RPBE//r2SCAN+rVV10 predicts that a neutral Mg atom on Al's site in clean AlAs(110) surface (A = 1.36 nm² per surface cell) (remark: r2SCAN+rVV10 missed its lab check; may include the trapping of the dopant's carrier) has a surface segregation energy referenced to layer 6, negative if favored of -0.38 eV, a segregation energy from the 6th to the 2nd atomic layer, negative if favorable of 0.04 eV, an E_seg (layer 6 → layer 3), negative if favorable of -0.01 eV and a segregation energy from the sixth to the fourth atomic layer, negative if favourable of 0.00 eV.